{"formula": "Cs₃In₂I₇", "sg": "No. 139", "xc": "r2SCAN+rVV10", "density [g/cm3]": 4.49, "energy relative to the most stable decomposition products [meV/atom]": 26, "energy of cohesion [eV/atom]": 2.66, "total DOS at the Fermi energy [per eV per atom]": 0.16}
{"formula": "Cs2AgBiCl6 double perovskite", "sg": "Fm-3m", "xc": "r2SCAN+rVV10", "density [g/cm3]": 4.29, "energy relative to the most stable decomposition products [meV/atom]": -16, "energy of cohesion [eV/atom]": 3.16}